First-principles data

Compound, Symmetry, Method, Crystal density [g/cm³]
FO₄Sb₃, "P2/c, No. 13", r²SCAN, 5.64
Cu₃O₄Si, "I4̄2m, No. 121", r²SCAN, 5.34